amorphous InGaZnO4, O atom (bonded to 2 Ga and 1 Zn; 3.86 Å from the defect) at interstitial H (charge +1; as a hydroxyl; nearest metals Zn at 2.4 Å, Zn at 2.5 Å, Zn at 2.5 Å, In at 2.7 Å and Ga at 2.9 Å) / HSE06 on r2SCAN geometries (remark: such values missed their lab check; a learned potential made the glass) / quadrupole coupling C_Q of ¹⁷O 4.86 MHz